r2SCAN+D3(BJ) run on As₄O₂Se₃S in P1 (remark: doubtful: the cell and its end members may not have kept one structure) finished: mixing enthalpy with respect to P1 As₂OS₂ and P1 As₂OSe₂ = 18.68 meV per atom